Computed values

HSE06 on r2SCAN geometries predicts that an O atom (bonded to 1 In, 1 Ga and 1 Zn at 1.81 to 2.09 Å) in amorphous In-Ga-Zn oxide (In:Ga:Zn = 3:1:2) (defect-free, quenched sample 6) (remark: such values missed their lab check; a learned potential made the glass) has a quadrupole coupling C_Q of ¹⁷O of 5.06 MHz.
GGA-PBEsol predicts that wurtzite Al0.83Sc0.17N alloyed with In at 2.08% of the cation sites (zero external stress, random alloy modelled by one Al39Sc8InN48 SQS) has a static permittivity perpendicular to c (at fixed strain) of 9.23 and a static permittivity along c (at fixed strain) of 11.57.
HSE predicts that a molybdenum atom occupying an aluminum lattice site (MoAl) in AlN (aluminum nitride) (lowest-energy configuration for each charge state) (remark: not checked against measurements) has a relaxation volume (charge +1, Fermi level at the valence band top) of 5.1 Å³, a relaxation volume (charge +1, Fermi level at the conduction band bottom) of 12.1 Å³, a slope of the formation energy with tensile biaxial strain in the (001) plane (charge +1, Fermi level at the valence band top) of -70 meV/% and a slope of the formation energy with tensile strain under uniaxial stress along [100] (charge +1, Fermi level at the valence band top) of -25 meV/%.
a mean-field microkinetic model on r2SCAN+rVV10//rev-vdW-DF2 (worse than guessing on published processes) predicts that thermal ALD of Ni2Si on Ni-terminated δ-Ni2Si(100) (axes b < a < c) from Ni(CH2CHCH2)Cp, then Si2Cl6, then H2 (doses: 10 Pa for 2 s then 100 Pa for 10 s then 100 Pa for 10 s, with 5 s purges) (remark: this model missed its lab check; growth from the precursor alone may be false; the precursor already loosens a ligand as it lands; the model has no sink for the precursor's carbon, so any that stays limits growth; a dose's limit may be the assumed depth at some temperatures) has a lowest temperature of the ALD window (scanned from 50 to 400 °C) of 225 °C.